Formula & Symmetry & System & Method & Remark & Overall reaction energy, normalized per atom removed [eV] \\
\hline
NiCl2 (bulk) & R-3m & etch reaction NiCl2(s) + PMe3(g) → NiCl2(PMe3)(g) & ωB97M-V//r2SCAN+rVV10 & only r2SCAN+rVV10 has a lab check's verdict; a structure isn't fully relaxed; another spin state is close in energy & 1.30 \\
HfF4 (bulk) & C2/c & etch reaction HfF4(s) + 2 CF3COOH(g) → HfF2(CF3COO)2(g) + 2 HF(g) & ωB97M-V//r2SCAN+rVV10 & only r2SCAN+rVV10 has a lab check's verdict & 3.08 \\
fluorinated w-ZnO(10-10) (11.9 F/nm²) & - & reaction Zn* + 2 F* + 2 SiI4(g) → Zn vacancy + ZnI2(g) + 2 SiFI3(g) at a top Zn atom (originally bonded to 4 F and 1 O), 1.34 nm^2 surface supercell & HSE06-D3(BJ)//r2SCAN+rVV10 & r2SCAN+rVV10 missed its lab check on which materials etch; the surface is metastable, as it has a lower form & -0.21 \\
bulk-phase Ru & P63/mmc & etch reaction Ru(s) + 2 HCOOH(g) → Ru(HCOO)2(g) + H2(g) & rev-vdW-DF2//r2SCAN+rVV10 & only r2SCAN+rVV10 has a lab check's verdict & 3.77 \\
InF3 (bulk) & R-3c & etch reaction InF3(s) + 2 HBr(g) → InFBr2(g) + 2 HF(g) & HSE06-D3(BJ)//r2SCAN+rVV10 & only r2SCAN+rVV10 has a lab check's verdict & 1.42 \\
fluorinated m-HfO2(-111), F areal density 18.3 × 10¹⁴ cm⁻² & - & reaction Hf* + 4 F* + 4 Hacac(g) → Hf vacancy + Hf(acac)4(g) + 4 HF(g) at a top Hf atom (originally bonded to already come out onto the surface, 6.3 Å from its site, and has 6 F), restructured surface, 1.31 nm² supercell & ωB97M-V//r2SCAN+rVV10 & r2SCAN+rVV10 missed its lab check on which materials etch; the surface has many rebuilt forms, and lower ones may exist; the surface is metastable, as it has a lower form & 2.50 \\
SrF2(111) surface & - & reaction Sr* + 2 F* + 2 CH4(g) → Sr vacancy + Sr(CH3)2(g) + 2 HF(g) at a top Sr atom (originally bonded to 7 F), 1.29 nm^2 surface supercell & rev-vdW-DF2//r2SCAN+rVV10 & r2SCAN+rVV10 missed its lab check on which materials etch & 11.70 \\
clean NiO(100) slab & - & reaction Ni* + 2 Hhfac(g) → Ni vacancy holding 2 H + Ni(hfac)2(g) at a top Ni atom (originally bonded to 5 O), 1.38 nm^2 surface supercell & r2SCAN+rVV10 & this method missed its lab check on which materials etch; a structure isn't fully relaxed; another spin state is close in energy & -0.24 \\
bulk LaF3 & P-3c1 & etch reaction LaF3(s) + NMe3(g) → LaF3(NMe3)(g) & ωB97M-V//r2SCAN+rVV10 & only r2SCAN+rVV10 has a lab check's verdict & 3.58 \\
MgF2 (bulk) & P42/mnm & etch reaction MgF2(s) + pyridine(g) → MgF2(py)(g) (py = pyridine) & ωB97M-V//r2SCAN+rVV10 & only r2SCAN+rVV10 has a lab check's verdict & 2.74 \\
chlorinated monoclinic HfO2(-111), with 9.2 Cl per nm² & - & reaction Hf* + 4 Cl* + 2 Hdmae(g) → Hf vacancy + HfCl2(dmae)2(g) + 2 HCl(g) (dmae = 2-dimethylaminoethoxide) at a top Hf atom (originally bonded to 4 O and 3 Cl), 1.31 nm² cell & RPBE//r2SCAN+rVV10 & r2SCAN+rVV10 missed its lab check on which materials etch; includes the strain of a crowded layer; may include a rearrangement of the surface & -2.15 \\
(100) ScF3 at the fivefold site & - & reaction Sc* + 3 F* + 3 SiI4(g) → Sc vacancy + ScI3(g) + 3 SiFI3(g) at a top Sc atom (originally bonded to 5 F), 1.62 nm^2 surface supercell & r2SCAN+rVV10 & this method missed its lab check on which materials etch; the vacancy's form may be peculiar to r2SCAN+rVV10 & 4.31 \\
clean surface of amorphous Al2O3 & - & reaction Al* + 3 CH3OH(g) → Al vacancy holding 3 H + Al(OCH3)3(g) at a top Al atom (originally bonded to 3 O), 1.11 nm^2 surface supercell & r2SCAN+rVV10 & this method missed its lab check on which materials etch; one patch of a glass that a learned potential made & -1.18 \\
(100) face of β-ZrF4 & - & reaction Zr* + 4 F* + 3 SiCl4(g) → Zr vacancy + ZrFCl3(g) + 3 SiFCl3(g) at a top Zr atom (originally bonded to 6 F), 1.54 nm^2 surface supercell & ωB97M-V//r2SCAN+rVV10 & r2SCAN+rVV10 missed its lab check on which materials etch & 2.58 \\
Mo(110) with an adatom & - & reaction Mo* + CO(g) → Mo(CO)(g) at the added Mo atom (originally bonded to 4 Mo), 1.75 nm² cell & RPBE//r2SCAN+rVV10 & not checked against measurements & 3.98 \\
bulk MgCl2 & R-3m & etch reaction MgCl2(s) + 2 pyridine(g) → MgCl2(py)2(g) (py = pyridine) & ωB97M-V//r2SCAN+rVV10 & only r2SCAN+rVV10 has a lab check's verdict & 0.02 \\